First-principles data

Calculations on a chromium dopant on a tungsten site (CrW) in Nb5WC3 in P3m1 (substituted fraction x = 1/4) with DFT (r2SCAN) yield an electronic density of states near the Fermi level (within about 0.4 eV) of 0.412 states/eV per atom.
Calculations on Ge substituting for As in La2Ir4AsP3 in P-4m2 (1 in 4) with DFT-PBEsol yield an energy of substitution of 0.04 eV.